Formula  Space group  Method  Remark  ΔE$_{mix}$ vs. P-6m2 TiS and P-6m2 HfS [meV atom⁻¹]
Hf$_2$TiS$_3$  P-62c  AM05  doubtful: it includes the strain energy of another functional's geometry  17.70
HfTi$_2$S$_3$  P-62c  AM05  doubtful: it includes the strain energy of another functional's geometry  18.35